AlHfBO5 [P2_1/c]
functional: r2SCAN meta-GGA
average volume per atom: 10.1 Å^3/atom

strontium gold oxide Sr3Au2O4 [P2_1/c]
functional: r2SCAN meta-GGA
average volume per atom: 18.3 Å^3/atom

Rb4NaGeO3(NH)(NH2) [P-1]
functional: B3LYP
average volume per atom: 19.2 Å^3/atom

ordered FrSr0.75Ca0.25Bi [P4/nmm]
functional: r2SCAN+rVV10
average volume per atom: 48.8 Å^3/atom